crystal, space group, method, lattice constant a [Å], density [g/cm³], mean distance to the nearest neighbour [Å], shortest distance from Ga to its first shell of neighbours [Å], longest distance from Ga to its first shell of neighbours [Å], measured
zinc-blende GaSb, F-43m, r²SCAN, 6.132, 5.516, 2.655, 2.655, 2.655, "a = 6.096 Å (zincblende, 298 K), density 5.61 g/cm³ (300 K)"